Calculated properties

| crystal | symmetry | theory | result |
|---|---|---|---|
| monoclinic intermetallic Ca6Mg3Al(113) surface | #11 | r²SCAN | vacuum work function 3.2 eV |
| SrCaMoO5 | P21/c | r²SCAN | density 4.85 g/cc; cohesive energy (E_coh) 5.79 eV per atom |